DFT results

With PBEsol on HSE06 geometries, we obtain for Al on Hf's site next to Ti on Hf's site in monoclinic HfO2 in P21/c (charge 0, spin 1/2, about C1 symmetry, nucleus: O with 3 Hf at 2.02 to 2.16 Å, 2.97 Å from the atom with the most spin) (remark: a lower, rearranged state exists) a ¹⁷O hyperfine coupling (Axx + Ayy + Azz)/3 of -1.94 MHz, an A_dip(¹⁷O) (A∥ = A_iso + 2A_dip) of -5.63 MHz, a ¹⁷O nuclear quadrupole coupling e²Qq/h of -0.83 MHz and a Voronoi atomic spin population ρ of 0.035 electrons.